{"formula": "bare Ru(0001) as against amorphous Ta2O5 with 4.7 × 10¹⁴ OH/cm²", "case": "initial uptake of (1,3-cyclohexadiene)(p-cymene)ruthenium with no inhibitor, 10 Pa precursor partial pressure", "xc": "transition-state theory on optB88-vdW//r2SCAN+rVV10 (no better than guessing on published processes)", "remark": "r2SCAN+rVV10 missed its lab check on sticking probabilities; first steps on ideal surfaces, not a film's selectivity; one patch of a glass that a learned potential made; the limits are for a further step that takes 1 s or no time; the slab has a lower form; this approach missed its lab check on selectivity; uptake on Ru(0001) may be too high; uptake on Ta2O5 may be too low", "lower bound on log10 of the ratio of uptake rates, Ru(0001) to Ta2O5, at 150 °C": 0.0, "lower bound on log10 of the ratio of uptake rates, Ru(0001) to Ta2O5, at 250 °C": 0.6, "lower bound on log10 of the ratio of uptake rates, Ru(0001) to Ta2O5, at 350 °C": 1.6, "upper bound on log10 of the uptake-rate ratio, Ru(0001) to Ta2O5, at 150 °C": 6.2, "upper bound on log10 of the uptake-rate ratio, Ru(0001) to Ta2O5, at 250 °C": 9.0, "upper bound on log10 of the uptake-rate ratio, Ru(0001) to Ta2O5, at 350 °C": 10.9}
{"formula": "bare TiN(100)", "case": "reaction Mo(CO)6 → Mo(CO)5* + CO* at a full inhibitor layer of hexanethiol (bound by HexSH → C6H13S* + ½ H2; 5.6 per nm²), 1.78 nm² cell", "xc": "optB88-vdW//r2SCAN+rVV10", "remark": "not checked against measurements; from a constrained structure, not a true saddle; its electronic state is in doubt", "E_TS − E(separated reactants) [eV]": 8.23, "activation barrier from the adsorbed state [eV]": 8.66, "TS energy on the inhibited surface relative to that on the uninhibited surface, each at its best site [eV]": 9.05}
{"formula": "amorphous HfO2 with 6.7 OH/nm²", "case": "inhibitor layer of benzoic acid (bound by PhCOOH + OH* → C7H5O2* + H2O), 1.19 nm² periodic slab model", "xc": "HSE06-D3(BJ)//r2SCAN+rVV10", "remark": "r2SCAN+rVV10 missed its lab check on layers' densities and losses; one patch of a glass that a learned potential made", "differential reaction energy per molecule between coverages of 0 and 0.8 nm⁻² [eV]": -0.78}
{"formula": "clean Rh(111)", "case": "tetrakis(dimethylamido)hafnium adsorbed on a full inhibitor layer of (dimethylamino)trimethylsilane (bound by SiMe3(NMe2) → SiC5H14N* + ½ H2; 2.0 per nm²), less one molecule per cell,, 0.99 nm² periodic slab model", "xc": "optB88-vdW//r2SCAN+rVV10", "remark": "not checked against measurements; its electronic state is in doubt; r2SCAN+rVV10's magnetism here may be an artefact", "molecular ΔE_ads (negative for binding) [eV]": -1.34}
{"formula": "amorphous MoO3 with 4.1 OH/nm² (model of the native oxide on Mo)", "case": "reaction C4H9S* + H2O → BuSH + OH* at a full inhibitor layer of butanethiol (bound by BuSH + OH* → C4H9S* + H2O; 4.1 per nm²), 1.46 nm² slab cell, gas phase at 10 Pa", "xc": "transition-state theory on rev-vdW-DF2//r2SCAN+rVV10", "remark": "r2SCAN+rVV10 missed its lab check on layers' densities and losses; an upper limit; from a constrained structure, not a true saddle; one patch of a glass that a learned potential made; the loss may only thin the layer; with estimated vibrations", "log10 of the net turnover frequency in s⁻¹ at 150 °C, neglecting competing reactions": -8.9, "log10 of the net turnover frequency in s⁻¹ at 250 °C, neglecting competing reactions": -6.6, "log10 of the net turnover frequency in s⁻¹ at 350 °C, neglecting competing reactions": -5.0, "log10 of the net turnover frequency in s⁻¹ at 450 °C, neglecting competing reactions": -3.8}
{"formula": "clean W(110)", "case": "bis(acetylacetonato)dioxomolybdenum adsorbed on a full inhibitor layer of aniline (bound by aniline → C6H6N* + ½ H2; 2.7 per nm²), less one molecule per cell,, 1.48 nm² slab cell, gas phase at 10 Pa", "xc": "transition-state theory on optB88-vdW//r2SCAN+rVV10", "remark": "not checked against measurements; with estimated vibrations", "log10 θ_mol,eq (fractional, non-reactive) at 250 °C": 0.0}
{"formula": "amorphous SiO2 with 4.1 OH/nm²", "case": "reaction [C7H5O2]* + MoCl5 → Cl* + [C7H5O2]MoCl4 at a full inhibitor layer of benzoic acid (bound by PhCOOH + OH* → C7H5O2* + H2O; 3.4 per nm²), less one molecule per cell,, 1.45 nm² slab cell, gas phase at 10 Pa", "xc": "transition-state theory on optB88-vdW//r2SCAN+rVV10", "remark": "not checked against measurements; one patch of a glass that a learned potential made; the slab has a lower form; with estimated vibrations", "log10 of the net turnover frequency in s⁻¹ at 250 °C, neglecting competing reactions": -7.9, "log10 of the net turnover frequency in s⁻¹ at 400 °C, neglecting competing reactions": -6.3, "log10 of the net turnover frequency in s⁻¹ at 550 °C, neglecting competing reactions": -5.4}
{"formula": "hydroxylated monoclinic ZrO2(-111), with 4.5 bridging OH per nm²", "case": "reaction O-H* + MoCl5 → O-MoCl4* + HCl at a full inhibitor layer of ethanol (bound by EtOH + OH* → C2H5O* + H2O; 4.5 per nm²), less one molecule per cell,, 1.33 nm² cell", "xc": "rev-vdW-DF2//r2SCAN+rVV10", "remark": "not checked against measurements", "E_TS − E(separated reactants) [eV]": -1.36, "activation barrier from the adsorbed state [eV]": 0.13, "TS energy on the inhibited surface relative to that on the uninhibited surface, each at its best site [eV]": 0.34, "ΔE_r for forming the adsorbed products from the non-interacting reactants [eV]": -1.94, "ΔE_r for non-interacting reactants going to non-interacting products [eV]": -1.61}
{"formula": "disordered RuO2 layer on Ru(0001), with 3.8 OH per nm² (a model of ruthenium's native oxide), carrying the product of O-H* + Mo(NMe2)4 → O-Mo(NMe2)3* + HNMe2", "case": "reaction Mo(NMe2)3* + H2 → MoH(NMe2)2* + HNMe2, 1.57 nm² slab cell, gas phase at 10 Pa", "xc": "transition-state theory on optB88-vdW//r2SCAN+rVV10", "remark": "not checked against measurements; its electronic state is in doubt; one patch of a glass that a learned potential made; the precursor's own reaction is doubtful", "Arrhenius activation energy for reaction from the adsorbed state (250 °C) [eV]": 2.15, "log10[k(250 °C)/s⁻¹] for the adsorbed precursor state reacting": -10.5, "log10 of the backward rate constant (s⁻¹) at 250 °C": -0.9, "Arrhenius desorption energy E_des of the gaseous product, T = 250 °C [eV]": 0.78, "log10 of the first-order rate constant for desorption of the gaseous product in s⁻¹ at 250 °C": 10.4, "base-10 logarithm of the reactive sticking coefficient, 250 °C": -21.6}
{"formula": "Si0.5Ge0.5(100)(2×1) at 1 ML H coverage (one H on each dimer atom)", "case": "reaction Ge-H* + SiCl4 → Ge-SiCl3* + HCl, 1.22 nm² slab cell, gas phase at 10 Pa", "xc": "transition-state theory on optB88-vdW//r2SCAN+rVV10", "remark": "r2SCAN+rVV10 missed its lab check on sticking probabilities; one random arrangement of the alloy; other bonds change too; with estimated vibrations", "log10 of the net turnover frequency in s⁻¹ at 150 °C, neglecting competing reactions": -14.7, "log10 of the net turnover frequency in s⁻¹ at 250 °C, neglecting competing reactions": -11.8, "log10 of the net turnover frequency in s⁻¹ at 350 °C, neglecting competing reactions": -9.8, "log10 of the net turnover frequency in s⁻¹ at 450 °C, neglecting competing reactions": -8.4}
{"formula": "clean Ru(0001)", "case": "reaction TiBr4 → TiBr4* (between the inhibitors) at a full inhibitor layer of butanethiol (bound by BuSH → C4H9S* + ½ H2; 5.7 per nm²), less one molecule per cell,, 1.57 nm² slab cell, gas phase at 10 Pa", "xc": "transition-state theory on rev-vdW-DF2//r2SCAN+rVV10", "remark": "not checked against measurements; from a constrained structure, not a true saddle; the adsorbed precursor is ionized, so this holds only at about one per cell; the inhibitors move aside, over an unknown barrier; the top may be a constrained point on the way into the layer; with estimated vibrations", "log10[k(400 °C)/s⁻¹] for the adsorbed precursor state reacting": 1.9}
{"formula": "Mo(110), with half a layer of O in threefold hollows (2×1)", "case": "HfCl4 adsorbed on a full inhibitor layer of aniline (bound by aniline → C6H6N* + ½ H2; 3.9 per nm²), 1.82 nm² cell, gas at 10 Pa", "xc": "transition-state theory on optB88-vdW//r2SCAN+rVV10", "remark": "not checked against measurements; with estimated vibrations", "log10 θ_mol,eq (fractional, non-reactive) at 250 °C": -8.1}